Computed values

## amorphous In-Zn oxide (In:Zn = 5:1), O atom (bonded to 4 In at 2.15 to 2.25 Å), defect-free, quenched sample 6
HSE06 on r²SCAN geometries results
remark: such values missed their lab check; a learned potential made the glass
¹⁷O quadrupolar coupling constant C_Q: -1.73 MHz